GW (G₀W₀@r2SCAN) gives rhombohedral AlSe [R3m] (start: r²SCAN) a computed Eg of 2.50 eV. HSE06 hybrid DFT predicts that CaSn5O11 [Cmcm] has a computed Eg of 2.28 eV. HSE06 hybrid DFT predicts that monoclinic LaY7O12 [C2/c] has a computed Eg of 5.60 eV. HSE06 hybrid DFT predicts that tetragonal BaTi2Nb2O6 [P4/mmm] has a computed Eg of 0.00 eV.